First-principles data

Task: estimate the HSE06 result for an Ag_{Si} center in beta-Si3N4 (charge -2, spin 1/2, about Cs symmetry, nucleus: N with 2 Si at 1.63 to 1.64 Å and 1 Ag at 2.09 Å, 2.09 Å from the atom with the most spin, mean of 2 alike).
Answer: a_iso(¹⁴N) 3.54 MHz, ¹⁴N anisotropic hyperfine constant b (A∥ = a + 2b) 2.34 MHz, e²Qq/h (¹⁴N) -0.90 MHz, η 0.79, Voronoi atomic spin population ρ 0.042 electrons and atomic s spin population ρ_s (PAW sphere) 0.002 electrons